First-principles data

crystal  symmetry  case  method  result
InGaZnO4(11-20) surface  R3m  8.4 Å thick layer  MACE-MPA-0 (machine-learned potential)  surface energy per unit area 1.0 J/m2
Y2PS  P4/mmm  -  SevenNet-0 (machine-learned potential)  bulk elastic modulus 90 GPa